DFT results

According to DFT (LDA), SrTiO3 perovskite (1 Ti_Sr + 1 Sr vacancy per 4 f.u.) (stress-free P1 cell, most stable ordering found, pseudocubic frame with a ≤ b ≤ c, single-domain state at 0 K, strain held fixed) (remark: the same calculation in r2SCAN+rVV10 missed its lab check; omits the quantum motion that keeps real SrTiO3 non-polar) has a permittivity between fields of ±1 MV/cm (along b) of 35.2, a polarization induced by 1 MV/cm (along b, in the stiffer sense) of 3.01 μC/cm², an energy density stored at 1 MV/cm (along b, in the stiffer sense) of 1.49 J/cm³, a polarization induced by 1 MV/cm (along b, in the softer sense) of 3.04 μC/cm² and an energy density stored at 1 MV/cm (along b, in the softer sense) of 1.52 J/cm³. According to DFT (LDA), TiO2 anatase (single-domain (101) film, 0% epitaxial strain, I41/amd phase, parent anatase axes, T = 0 K, fixed strain) (remark: the same calculation in r2SCAN+rVV10 missed its lab check) has a permittivity between fields of ±1 MV/cm (normal to the film) of 49.6, a polarization induced by 1 MV/cm (normal to the film) of 4.30 μC/cm² and an energy density stored at 1 MV/cm (normal to the film) of 2.14 J/cm³. At the r2SCAN+rVV10 with PBEsol's Born charges and ε∞ level, rutile TiO2 with 2 Al for Ti and 1 O vacancy in 8 formula units (lowest arrangement found, (101) film strained 50% of the way to the lattice of RuO2, space group P1, the ideal rutile cell's axes, single domain at 0 K and fixed strain) (remark: this method missed its lab check; undoped rutile TiO2 comes out much too soft) shows a permittivity between fields of ±1 MV/cm (normal to the film) of 58.4, a polarization induced by 1 MV/cm (normal to the film, in the stiffer sense) of 4.98 μC/cm² and an energy density stored at 1 MV/cm (normal to the film, in the stiffer sense) of 2.44 J/cm³. According to r2SCAN+rVV10 with PBEsol's Born charges and ε∞, MgO with the sodium chloride structure ((111) film at 0% biaxial strain, space group Fm-3m, pseudocubic axes a ≤ b ≤ c, single domain at 0 K and fixed strain) (remark: not checked against measurements; r2SCAN+rVV10 misses the rise in permittivity seen in real (Be,Mg)O films) has a permittivity between fields of ±1 MV/cm (normal to the film) of 9.49, a polarization induced by 1 MV/cm (normal to the film) of 0.75 μC/cm² and an energy density stored at 1 MV/cm (normal to the film) of 0.38 J/cm³. According to r2SCAN+rVV10 with PBEsol's Born charges and ε∞, perovskite SrTiO3 with 1 La for Sr and 1 Al for Ti in 4 formula units (lowest arrangement found, (111) film at +2% biaxial strain, space group P1, pseudocubic axes a ≤ b ≤ c, single domain at 0 K and fixed strain) (remark: this method missed its lab check; functionals disagree on how polar it is; for one orientation of the dopants; seems to include a switch that may be irreversible; the cell is polar, so this may be a frozen ferroelectric's response; omits the quantum motion that keeps real SrTiO3 non-polar) has a permittivity between fields of ±1 MV/cm (normal to the film) of 129, a polarization induced by 1 MV/cm (normal to the film, in the stiffer sense) of 8.32 μC/cm² and an energy density stored at 1 MV/cm (normal to the film, in the stiffer sense) of 4.07 J/cm³. At the DFT (PBEsol) level, La/Sc co-doped SrTiO3 perovskite (2 La replacing Sr and 2 Sc replacing Ti per 8 f.u.) (one quasi-random cell, stress-free, space group Cc, pseudocubic axes a ≤ b ≤ c, single domain at 0 K and fixed strain) (remark: the same calculation in r2SCAN+rVV10 missed its lab check; the field probably drives it into or near another form; the cell is polar, so this may be a frozen ferroelectric's response; its symmetry isn't settled; omits the quantum motion that keeps real SrTiO3 non-polar) shows a permittivity between fields of ±1 MV/cm (along c) of 214, a polarization induced by 1 MV/cm (along c, in the stiffer sense) of 5.19 μC/cm², an energy density stored at 1 MV/cm (along c, in the stiffer sense) of 2.44 J/cm³, a polarization induced by 1 MV/cm (along c, in the softer sense) of 32.53 μC/cm² and an energy density stored at 1 MV/cm (along c, in the softer sense) of 18.69 J/cm³. At the DFT (PBEsol) level, perovskite BaTiO3 with 1 Sc and 1 Ta both substituting for Ti per 8 formula units (minimum-energy arrangement among those tried, cell and ions relaxed to zero stress, Cm, pseudocubic directions a ≤ b ≤ c, single-domain state, fixed cell, 0 K) (remark: the same calculation in r2SCAN+rVV10 missed its lab check; seems to include a switch that may be irreversible; the cell is polar, so this may be a frozen ferroelectric's response) shows a permittivity between fields of ±1 MV/cm (along b) of 124, a polarization induced by 1 MV/cm (along b, in the stiffer sense) of 5.08 μC/cm², an energy density stored at 1 MV/cm (along b, in the stiffer sense) of 2.39 J/cm³, a polarization induced by 1 MV/cm (along b, in the softer sense) of 16.67 μC/cm² and an energy density stored at 1 MV/cm (along b, in the softer sense) of 5.74 J/cm³. At the DFT (PBEsol) level, RP-structured Ca4Hf3O10 (stress-free, space group P21/c, the ideal Ruddlesden-Popper cell's axes a ≤ b, single domain at 0 K and fixed strain) (remark: not checked against measurements; the Ruddlesden-Popper cell can't hold tilts that may lower it) shows a permittivity between fields of ±1 MV/cm (along b) of 23.6, a polarization induced by 1 MV/cm (along b) of 2.00 μC/cm² and an energy density stored at 1 MV/cm (along b) of 1.00 J/cm³. According to r2SCAN+rVV10 with PBEsol's Born charges and ε∞, a rutile TiO2 supercell of 8 formula units with 1 Ti replaced by Be and another 1 Be added interstitially (most stable of the configurations considered, sp. gr. P1, a ≤ b (ideal rutile axes), single domain at 0 K, cell fixed at its stress-free shape and volume) (remark: this method missed its lab check; the rutile cell is partly reconstructed; seems to include a switch that may be irreversible; the cell is polar, so this may be a frozen ferroelectric's response; undoped rutile TiO2 comes out much too soft) has a permittivity between fields of ±1 MV/cm (along b) of 261, a polarization induced by 1 MV/cm (along b, in the stiffer sense) of 18.10 μC/cm², an energy density stored at 1 MV/cm (along b, in the stiffer sense) of 7.61 J/cm³, a polarization induced by 1 MV/cm (along b, in the softer sense) of 27.90 μC/cm² and an energy density stored at 1 MV/cm (along b, in the softer sense) of 7.52 J/cm³. At the DFT (PBEsol) level, SrTiO3 crystallized in a perovskite lattice (single-domain (111) film, -2% epitaxial strain, P-1 phase, pseudocubic setting a ≤ b ≤ c, T = 0 K, fixed strain) (remark: the same calculation in r2SCAN+rVV10 missed its lab check; omits the quantum motion that keeps real SrTiO3 non-polar) shows a permittivity between fields of ±1 MV/cm (normal to the film) of 252, a polarization induced by 1 MV/cm (normal to the film) of 22.24 μC/cm² and an energy density stored at 1 MV/cm (normal to the film) of 7.36 J/cm³. According to DFT (LDA), Al-doped SrTiO3 perovskite with 1 Al on Ti sites and 1 interstitial hydrogen per 8 f.u. (stress-free P1 cell, most stable ordering found, pseudocubic frame with a ≤ b ≤ c, single-domain state at 0 K, strain held fixed) (remark: the same calculation in r2SCAN+rVV10 missed its lab check; the cell is polar, so this may be a frozen ferroelectric's response; omits the quantum motion that keeps real SrTiO3 non-polar) has a permittivity between fields of ±1 MV/cm (along c) of 131, a polarization induced by 1 MV/cm (along c, in the stiffer sense) of 11.46 μC/cm², an energy density stored at 1 MV/cm (along c, in the stiffer sense) of 4.75 J/cm³, a polarization induced by 1 MV/cm (along c, in the softer sense) of 11.48 μC/cm² and an energy density stored at 1 MV/cm (along c, in the softer sense) of 4.75 J/cm³. According to DFT (LDA), a superlattice built from repeated rutile TiO2/GeO2 (110) bilayers (2 and 1 cation planes in turn, stress-free, space group Cmmm, the ideal rutile cell's axes a ≤ b, single domain at 0 K and fixed strain) (remark: the same calculation in r2SCAN+rVV10 missed its lab check; undoped rutile TiO2 comes out much too soft) has a permittivity between fields of ±1 MV/cm (normal to the layers) of 37.0, a polarization induced by 1 MV/cm (normal to the layers) of 3.19 μC/cm² and an energy density stored at 1 MV/cm (normal to the layers) of 1.59 J/cm³. At the DFT (LDA) level, the 8-formula-unit anatase TiO2 cell containing 1 La_Ti and 1 Cl_O (lowest-energy configuration found, relaxed at zero stress, space group Cm, ideal anatase axes a ≤ b, single domain, clamped, 0 K) (remark: the same calculation in r2SCAN+rVV10 missed its lab check; the anatase cell is partly reconstructed; its symmetry isn't settled) shows a permittivity between fields of ±1 MV/cm (along a) of 37.2, a polarization induced by 1 MV/cm (along a) of 3.21 μC/cm² and an energy density stored at 1 MV/cm (along a) of 1.59 J/cm³. At the DFT (LDA) level, a SrTiO3–BaTiO3 perovskite superlattice with (111) orientation (3 and 1 cation planes in turn, stress-free, space group P1, pseudocubic axes a ≤ b ≤ c, single domain at 0 K and fixed strain) (remark: the same calculation in r2SCAN+rVV10 missed its lab check; seems to include a switch that may be irreversible; the cell is polar, so this may be a frozen ferroelectric's response; omits the quantum motion that keeps real SrTiO3 non-polar) shows a permittivity between fields of ±1 MV/cm (normal to the layers) of 303, a polarization induced by 1 MV/cm (normal to the layers, in the stiffer sense) of 21.17 μC/cm², an energy density stored at 1 MV/cm (normal to the layers, in the stiffer sense) of 5.39 J/cm³, a polarization induced by 1 MV/cm (normal to the layers, in the softer sense) of 32.29 μC/cm² and an energy density stored at 1 MV/cm (normal to the layers, in the softer sense) of 5.35 J/cm³. At the DFT (PBEsol) level, the 8-formula-unit anatase TiO2 cell containing 1 Gd_Ti and 1 F_O (lowest-energy configuration found, relaxed at zero stress, space group Cm, ideal anatase axes a ≤ b, single domain, clamped, 0 K) (remark: the same calculation in r2SCAN+rVV10 missed its lab check; the cell is polar, so this may be a frozen ferroelectric's response) shows a permittivity between fields of ±1 MV/cm (along b) of 117, a polarization induced by 1 MV/cm (along b) of 10.28 μC/cm² and an energy density stored at 1 MV/cm (along b) of 3.97 J/cm³. At the r2SCAN+rVV10 with PBEsol's Born charges and ε∞ level, rutile TiO2 ((001) layer at 50% of the full epitaxial strain imposed by SnO2, I-4 symmetry, ideal rutile setting with a ≤ b, single-domain response at constant strain and 0 K) (remark: this method missed its lab check; its symmetry isn't settled; undoped rutile TiO2 comes out much too soft) shows a permittivity between fields of ±1 MV/cm (normal to the film) of 411, a polarization induced by 1 MV/cm (normal to the film) of 36.28 μC/cm² and an energy density stored at 1 MV/cm (normal to the film) of 19.90 J/cm³.